Relaxed structures from a DFT study of Si on In's site next to Ti on In's site in In2O3 (Ia-3)

They can include metastable forms, forms that only their symmetry keeps from distorting, and reference structures, such as a clean host or a free molecule. Many lattices were held, and may come from another functional. Learned potentials proposed many of the starting structures, and made any amorphous part.

A supercell with the defect (30 In, 48 O, 1 Si and 1 Ti atoms, charge +2), relaxed in r2SCAN:
80
Lattice="0 10.157 0 0 0 -10.157 -10.157 0 0" pbc="T T T"
In -7.613 7.958 -10.154
In -7.64 2.895 -10.149
Ti -2.459 7.391 -10.123
In -5.087 10.142 -10.13
O -6.521 1.342 -9.187
O -3.61 3.759 -9.196
O -8.739 6.42 -9.201
O -1.556 8.787 -9.221
O -3.946 6.614 -8.956
O -1 1.436 -8.861
O -9.253 3.687 -8.864
O -1.379 6.104 -8.773
O -6.059 8.718 -8.811
O -3.752 0.983 -8.735
O -6.395 4.127 -8.741
O -8.869 9.181 -8.729
In -5.088 2.546 -7.946
In -10.149 7.595 -7.942
In -2.231 0.002 -7.601
In -7.965 5.076 -7.63
In -2.837 5.09 -7.621
In -7.285 10.152 -7.616
In -10.146 2.528 -7.29
In -5.06 7.626 -7.295
O -8.824 0.955 -6.522
O -1.311 4.127 -6.527
O -6.398 6.063 -6.53
O -3.747 9.173 -6.471
O -6.039 1.427 -6.418
O -4.084 3.673 -6.381
O -9.221 6.46 -6.374
O -1.008 8.668 -6.411
O -1.418 1.298 -6.078
O -8.68 3.719 -6.075
O -3.617 6.411 -6.049
O -6.507 8.817 -6.043
In -5.086 0.008 -5.076
In -7.602 2.179 -5.084
In -2.496 2.863 -5.095
In -5.077 5.089 -5.084
In -7.633 7.279 -5.084
In -10.142 10.116 -5.098
In -10.126 4.987 -5.029
In -2.575 7.925 -5.022
O -3.653 1.39 -4.095
O -6.439 3.737 -4.098
O -8.766 8.77 -4.087
O -0.884 3.492 -3.903
O -9.155 1.366 -3.76
O -6.055 6.494 -3.738
O -4.109 8.759 -3.691
O -6.404 0.966 -3.644
O -8.888 6.048 -3.609
O -1.714 6.145 -3.576
O -1.354 9.087 -3.649
O -3.585 4.214 -3.469
In -5.08 2.52 -2.857
In -0.037 7.591 -2.792
In -2.864 0.007 -2.544
In -7.272 5.079 -2.532
Si -2.523 5.101 -2.517
In -7.946 10.145 -2.546
In -10.141 2.573 -2.297
In -5.06 7.608 -2.196
O -3.56 6.001 -1.532
O -1.35 1.091 -1.444
O -8.887 4.148 -1.429
O -1.69 4.132 -1.398
O -6.38 9.174 -1.417
O -4.112 1.362 -1.335
O -6.045 3.662 -1.334
O -9.166 8.763 -1.33
O -8.748 1.381 -1.001
O -6.423 6.416 -0.96
O -1.041 6.89 -1.024
O -3.552 8.686 -0.89
In -0.06 5.147 -0.054
In -10.144 0.039 -0.009
In -2.574 2.218 -0.035
In -5.028 5.084 -0.007

A supercell with the defect (30 In, 48 O, 1 Si and 1 Ti atoms, charge +2), relaxed in HSE06:
80
Lattice="0 10.157 0 0 0 -10.157 -10.157 0 0" pbc="T T T"
In -7.643 2.893 -10.15
In -7.615 7.955 -10.155
Ti -2.457 7.393 -10.119
In -5.097 10.139 -10.126
O -6.528 1.341 -9.178
O -3.607 3.752 -9.194
O -8.736 6.42 -9.195
O -1.565 8.78 -9.213
O -3.945 6.605 -8.953
O -1.008 1.426 -8.862
O -9.249 3.689 -8.866
O -1.376 6.103 -8.775
O -6.068 8.717 -8.811
O -3.762 0.981 -8.73
O -6.392 4.119 -8.744
O -8.877 9.173 -8.73
In -5.09 2.546 -7.941
In -10.151 7.589 -7.937
In -7.957 5.076 -7.635
In -2.833 5.089 -7.621
In -7.293 10.152 -7.616
In -2.236 10.155 -7.599
In -10.147 2.528 -7.297
In -5.062 7.63 -7.296
O -8.829 0.962 -6.526
O -1.305 4.121 -6.531
O -6.394 6.071 -6.533
O -3.755 9.175 -6.465
O -6.047 1.429 -6.416
O -4.075 3.679 -6.38
O -9.212 6.453 -6.376
O -1.013 8.664 -6.41
O -1.419 1.296 -6.087
O -8.669 3.717 -6.085
O -3.613 6.418 -6.052
O -6.513 8.822 -6.048
In -5.093 0.015 -5.074
In -7.6 2.182 -5.084
In -2.487 2.866 -5.093
In -5.074 5.096 -5.088
In -7.636 7.283 -5.083
In -10.142 10.118 -5.103
In -10.108 4.975 -5.035
In -2.585 7.938 -5.024
O -3.654 1.398 -4.089
O -6.426 3.741 -4.093
O -8.774 8.771 -4.086
O -0.864 3.487 -3.916
O -9.146 1.361 -3.764
O -6.06 6.496 -3.742
O -4.109 8.77 -3.685
O -1.36 9.092 -3.654
O -6.404 0.973 -3.642
O -8.89 6.054 -3.608
O -1.71 6.149 -3.565
O -3.575 4.219 -3.471
In -5.077 2.522 -2.854
In -0.044 7.595 -2.791
In -2.866 0.01 -2.545
In -7.27 5.08 -2.534
Si -2.52 5.107 -2.513
In -7.947 10.144 -2.548
In -10.139 2.57 -2.302
In -5.059 7.608 -2.196
O -3.564 5.998 -1.531
O -1.354 1.096 -1.443
O -8.886 4.144 -1.43
O -1.681 4.141 -1.404
O -6.383 9.167 -1.414
O -4.112 1.349 -1.332
O -6.049 3.661 -1.334
O -9.164 8.768 -1.331
O -8.753 1.381 -1.005
O -6.418 6.413 -0.968
O -1.045 6.899 -1.015
O -3.555 8.674 -0.884
In -0.054 5.152 -0.054
In -10.142 0.039 -0.009
In -2.583 2.199 -0.025
In -5.026 5.079 -0.007

A supercell with the defect (30 In, 48 O, 1 Si and 1 Ti atoms, charge +2), relaxed in PBEsol:
80
Lattice="0 10.157 0 0 0 -10.157 -10.157 0 0" pbc="T T T"
In -7.64 2.897 -10.15
Ti -2.461 7.376 -10.137
In -5.089 10.138 -10.133
O -6.522 1.341 -9.186
O -3.613 3.753 -9.189
O -8.739 6.419 -9.199
O -1.557 8.78 -9.23
O -3.939 6.61 -8.965
O -1.006 1.43 -8.855
O -9.25 3.688 -8.858
O -1.381 6.101 -8.777
O -6.06 8.716 -8.813
O -3.754 0.98 -8.739
O -6.395 4.126 -8.746
O -8.869 9.177 -8.733
In -5.09 2.546 -7.949
In -10.154 7.592 -7.949
In -7.965 5.076 -7.629
In -2.837 5.089 -7.621
In -7.287 10.15 -7.619
In -2.231 10.153 -7.605
In -10.148 2.528 -7.29
In -5.057 7.625 -7.298
O -8.824 0.959 -6.522
O -1.313 4.121 -6.515
O -6.399 6.066 -6.53
O -3.747 9.172 -6.466
O -6.043 1.426 -6.42
O -4.083 3.678 -6.385
O -9.222 6.458 -6.377
O -1.012 8.669 -6.417
O -1.416 1.304 -6.077
O -8.692 3.721 -6.067
O -3.618 6.413 -6.055
O -6.507 8.816 -6.049
In -5.09 0.008 -5.076
In -7.602 2.182 -5.086
In -2.503 2.866 -5.095
In -5.075 5.093 -5.084
In -7.635 7.28 -5.085
In -10.143 10.116 -5.103
In -10.131 4.997 -5.025
In -2.576 7.928 -5.022
O -3.659 1.389 -4.094
O -6.435 3.737 -4.098
O -8.77 8.777 -4.085
O -9.168 1.383 -3.765
O -0.951 3.569 -3.838
O -6.056 6.495 -3.74
O -4.108 8.762 -3.69
O -1.353 9.097 -3.655
O -6.412 0.97 -3.647
O -8.882 6.057 -3.611
O -1.694 6.166 -3.593
O -3.593 4.215 -3.476
In -5.079 2.522 -2.859
In -0.038 7.596 -2.795
In -2.867 0.006 -2.543
In -7.269 5.08 -2.534
Si -2.482 5.078 -2.533
In -7.951 10.15 -2.545
In -10.147 2.576 -2.291
In -5.051 7.601 -2.194
O -3.532 5.996 -1.534
O -1.351 1.085 -1.442
O -8.881 4.146 -1.427
O -1.675 4.113 -1.363
O -6.383 9.167 -1.418
O -4.112 1.357 -1.338
O -6.045 3.663 -1.336
O -9.167 8.767 -1.331
O -8.755 1.382 -1.003
O -6.415 6.413 -0.965
O -1.034 6.878 -1.027
O -3.553 8.68 -0.889
In -10.149 0.035 -0.007
In -2.575 2.213 -0.033
In -5.017 5.079 -0.016
In -0.057 5.141 -0.05
In -7.612 7.955 0

A supercell with the defect (30 In, 48 O, 1 Si and 1 Ti atoms, charge +2), relaxed in RPBE:
80
Lattice="0 10.157 0 0 0 -10.157 -10.157 0 0" pbc="T T T"
In -7.639 2.9 -10.147
Ti -2.463 7.378 -10.137
In -5.081 10.139 -10.133
O -6.53 1.335 -9.193
O -3.601 3.764 -9.191
O -8.729 6.412 -9.205
O -1.561 8.788 -9.232
O -3.947 6.626 -8.971
O -1.002 1.449 -8.863
O -9.259 3.679 -8.865
O -1.379 6.098 -8.769
O -6.053 8.706 -8.819
O -3.752 0.984 -8.733
O -6.39 4.134 -8.735
O -8.873 9.183 -8.721
In -5.088 2.546 -7.953
In -10.151 7.592 -7.95
In -7.971 5.075 -7.627
In -2.84 5.088 -7.62
In -7.282 10.149 -7.62
In -2.23 10.156 -7.606
In -10.148 2.53 -7.287
In -5.054 7.621 -7.298
O -8.828 0.955 -6.533
O -1.31 4.128 -6.521
O -6.394 6.059 -6.541
O -3.747 9.17 -6.476
O -6.037 1.434 -6.416
O -4.09 3.664 -6.38
O -9.232 6.47 -6.368
O -1.009 8.654 -6.408
O -1.424 1.298 -6.07
O -8.69 3.732 -6.055
O -3.606 6.402 -6.049
O -6.515 8.819 -6.046
In -5.086 0.004 -5.078
In -7.603 2.182 -5.087
In -2.506 2.865 -5.096
In -5.077 5.089 -5.083
In -7.634 7.277 -5.086
In -10.142 10.112 -5.104
In -10.149 5.01 -5.018
In -2.565 7.916 -5.015
O -3.648 1.379 -4.098
O -6.45 3.741 -4.101
O -8.755 8.782 -4.087
O -9.174 1.393 -3.773
O -0.969 3.576 -3.822
O -6.052 6.503 -3.746
O -4.108 8.749 -3.698
O -6.405 0.965 -3.64
O -8.887 6.052 -3.598
O -1.707 6.159 -3.603
O -1.343 9.101 -3.642
O -3.608 4.213 -3.468
In -5.079 2.521 -2.86
In -0.032 7.594 -2.794
In -2.865 0.004 -2.542
In -7.27 5.078 -2.534
Si -2.488 5.07 -2.537
In -7.948 10.151 -2.544
In -10.144 2.574 -2.29
In -5.05 7.598 -2.195
O -1.341 1.077 -1.454
O -3.534 5.996 -1.544
O -1.698 4.107 -1.353
O -8.888 4.151 -1.437
O -6.372 9.173 -1.43
O -4.11 1.372 -1.333
O -6.041 3.653 -1.329
O -9.166 8.758 -1.325
O -8.741 1.377 -1
O -6.427 6.408 -0.961
O -1.032 6.876 -1.032
O -3.543 8.691 -0.892
In -0.063 5.137 -0.052
In -10.149 0.036 -0.006
In -2.562 2.233 -0.046
In -5.015 5.081 -0.016
In -7.61 7.956 0
